At the r2SCAN meta-GGA level, CdZn₇S₆Se₂ [P3m1] shows a direction-averaged hole mass m_h (harmonic mean) of 0.444 m_e.

At the DFT-LDA level, CBr4 [I-42m] shows a direction-averaged hole mass m_h (harmonic mean) of 1.089 m_e.